r²SCAN predicts that CoZnGa4 [Ibam] has a mean ε2 over 800–2500 nm (interband only, no Drude term) of 42.